Calculated properties

Task: estimate the DFT (PBEsol) result for monoclinic Sc2AlGaN4 (P2/m, monoclinic) (2/2 superlattice).
Answer: mean nearest-neighbour (NN) distance of aluminum for a coordination number of 6 2.122 angstrom and mean nearest-neighbour (NN) distance of gallium for a coordination number of 6 2.150 angstrom

Q: What does DFT (PBEsol) give for monoclinic Fe2TeSeS2 (Pm, monoclinic) (1/1 superlattice)?
A: The mean atomic volume is 15.6 Å3/atom.

Q: What does r2SCAN meta-GGA give for hexagonal Pd2BiSn (P-6m2, hexagonal)?
A: The ΔE_f is -0.38 eV per atom.

Q: What does PBE+D3(BJ) give for a two-dimensional (2D) nanosheet of ZrS2 (2L, θ = 180°, S aligned over a deeper S atom)?
A: The adhesion energy between the two layers is 0.364 J/m2.